First-principles data

| formula | space group | system | theory | remark | result |
|---|---|---|---|---|---|
| wurtzite GaN with 25% Ca and 25% Sn on the cation sublattice | - | stress-free, one quasi-random Ga24Ca12Sn12N48 cell, single domain | r²SCAN | not checked against measurements; the gap is narrow, which makes responses unsure | piezoelectric constant e33 1.19 C/m²; piezoelectric constant e31 -0.48 C/m²; piezoelectric constant e15 -0.31 C/m²; piezoelectric constant e31,f of a clamped film -1.01 C/m² |
| amorphous InGaZnO4 of low density (5.53 g/cm³) | - | O atom (bonded to 1 In, 1 Ga and 1 Zn; 3.26 Å from the defect) at an O vacancy (charge +2; the missing O was bonded to 2 In and 2 Ga; nearest metals In at 2.3 Å, Ga at 2.5 Å, In at 2.6 Å, Ga at 3.0 Å and Ga at 3.3 Å) | r²SCAN | such values missed their lab check; a learned potential made the glass | quadrupole coupling C_Q of ¹⁷O 5.38 MHz; field-gradient asymmetry η 0.42 |
| an extra O atom in amorphous TaC | - | in one cell, at the highest saddle of the easiest endless path, with nearby atoms Ta 1.95, Ta 1.96, Ta 1.99 Å away | r²SCAN | a learned potential made the glass; no mode is imaginary here, as the unstable one also moves the host | vibrational frequency of O in the fixed host (lowest of three modes) 62 cm⁻¹; vibrational frequency of O in the fixed host (middle of three modes) 596 cm⁻¹; vibrational frequency of O in the fixed host (highest of three modes) 758 cm⁻¹ |
| fcc Cu Σ9 (221)[1-10] symmetrical tilt grain boundary containing Ti | - | substituting for Cu, 5.21 solute atoms per nm² | r²SCAN | the solute changed the boundary's structure | shortest Ti-Ti distance 2.53 Å; shortest Ti-Cu distance 2.70 Å; Bader charge of the Ti solute 1.12 e; expansion normal to the boundary, relative to the clean one 0.18 Å |
| surface reaction MoI3_ads → MoI2_ads + I_ads on tetragonal MoSi2(110) terminated by both Mo and Si atoms | - | - | optB88-vdW//rev-vdW-DF2 | this method puts whole depositions too far uphill | reaction energy (each species adsorbed separately) 0.26 eV |
| amorphous TiO2 with 4.1 OH/nm² | - | reaction [C4H12NSi]* + Ru(tmm)(CO)3 → [C4H12NSi]Ru(tmm)(CO)2* + CO (Ru(tmm)(CO)3 = tricarbonyl(trimethylenemethane)ruthenium) at a full inhibitor layer of bis(dimethylamino)dimethylsilane (bound by SiMe2(NMe2)2 + H* → SiC4H12N* + C2H7N; 2.0 per nm²), 1.46 nm² cell, gas at 10 Pa | transition-state theory on r2SCAN+rVV10 | not checked against measurements; an unconfirmed saddle; one patch of a glass that a learned potential made; with estimated vibrations | log10 of the net rate per site in s⁻¹, ignoring competing reactions (150 °C) -16.9; log10 of the net rate per site in s⁻¹, ignoring competing reactions (250 °C) -13.9; log10 of the net rate per site in s⁻¹, ignoring competing reactions (350 °C) -11.8 |
| Si substituting for Al at the coincidence interface of NiAl(110) with Si-terminated 3C-SiC(111) | - | one solute atom per 1.16 nm², matched at 10:14 surface cells, rotated by 10.9°, SiC strained by 1.4% and -0.6% | RPBE | the same calculation in r2SCAN missed its lab check; an idealized interface, with no sites tried inside the SiC | Rice-Wang change in the work of separation per solute atom (negative if embrittling) (solute on the NiAl fracture surface) 0.15 eV |
| O-precovered Ru(0001) (θ = 0.25 ML, hcp hollows, 2×2 structure) | - | full inhibitor layer of (dimethylamino)trimethylsilane (bound by SiMe3(NMe2) → SiC3H9* + C2H6N*), 1.76 nm² cell, 1.1 molecules per nm² | optB88-vdW//r2SCAN+rVV10 | r2SCAN+rVV10 missed its lab check on layers' densities and losses | mean reaction energy per molecule -2.02 eV; reaction energy of putting back the most weakly held molecule -1.99 eV |
| α-quartz SiO2 | - | P_O, charge +1, spin 1, about C1 symmetry | r2SCAN on HSE06 geometries | the ground state is unsure | net spin on all the O atoms 0.38 electrons; net spin on all the P atoms 1.53 electrons; net spin on all the Si atoms 0.09 electrons |
| gas-phase ligand exchange between TaCl5 and Zn(C2H5)2 to form Ta(C2H5)Cl4 and Zn(C2H5)Cl | - | - | collision theory for hard spheres 5 Å across | not checked against measurements; no saddle was found, and the real rate may be far lower | log10 of an upper bound on the rate constant in cm³ molecule⁻¹ s⁻¹ (100 °C, high-pressure limit) -9.6; log10 of an upper bound on the rate constant in cm³ molecule⁻¹ s⁻¹ (200 °C, high-pressure limit) -9.6; log10 of an upper bound on the rate constant in cm³ molecule⁻¹ s⁻¹ (300 °C, high-pressure limit) -9.5; log10 of an upper bound on the rate constant in cm³ molecule⁻¹ s⁻¹ (400 °C, high-pressure limit) -9.5 |
| transition state in the aqueous oxidation of the Ge-Ge bond of GeH(GeH3)(SiH3)-GeH3 (a cluster model of SiGe) by peracetic acid | - | 3 further explicit waters, etchant at 1 mol/L, one-step oxidation; at this point: 2 Ge-O bonds form, Ge-Ge breaks and O-O breaks | B3LYP-D4/C-PCM | - | Ge-Ge distance (bond to the leaving group) 2.590 Å; magnitude of the imaginary frequency 536 cm-1; Ge-O distance (forming bond) 2.629 Å; angle between the forming bond and the bond to the leaving group 53 degrees |
| I⁺ elimination from OsI3⁺ in vacuum to yield OsI2 | - | - | ωB97M-V//ωB97X-D3(BJ) | not checked against measurements; includes a large, rough spin-orbit shift | dissociation energy at 0 K 3.91 eV |
| gas-phase ion-pair formation e⁻ + PCl2(SMe) → PCl(SMe)⁺ + Cl⁻ + e⁻ | - | - | B2GP-PLYP-D3(BJ)//ωB97X-D3(BJ) | not checked against measurements | thermochemical threshold energy at 0 K 7.19 eV |
| P21/c HfO2 with 18.8% of the cations replaced by Al, charge-balanced by O vacancies at 4.69% site concentration | - | stress-free, one quasi-random Hf26Al6O61 cell | r2SCAN+rVV10 | - | density 9.024 g/cm³; effective polar phonon frequency 346 cm-1 |
| hexagonal Bi5TiLa3 | P63/mcm, hexagonal | r2SCAN structure | LAK | without dispersion, so weakly bound layers or chains may lie too far apart | product ρλ of resistivity and mean free path (constant mean free path, along a) 63.1 ×10⁻¹⁶ Ω m²; product ρλ of resistivity and mean free path (constant mean free path, along c) 19.5 ×10⁻¹⁶ Ω m²; product ρλ of resistivity and mean free path (constant mean free path, from the conductivity's mean over directions) 36.2 ×10⁻¹⁶ Ω m² |
| amorphous ternary oxide containing indium and zinc in a mole ratio of 1 to 2 | - | Zn atom (neighbours O at 1.93, 1.93 and 1.94 Å; H at 1.78 Å; nearest metal Zn at 3.07 Å; 1.78 Å from the defect) at interstitial H (charge 0; as H on metal; nearest metals Zn at 1.8 Å, Zn at 1.8 Å, In at 3.0 Å, In at 3.1 Å and Zn at 3.2 Å) | LAK on r2SCAN geometries | a learned potential made the glass; the structure isn't a minimum in HSE06; this form is never the stable one in HSE06 | net s spin on the atom (in its PAW sphere) -0.007 electrons; net p spin on the atom (in its PAW sphere) 0.015 electrons; net d spin on the atom (in its PAW sphere) 0.047 electrons |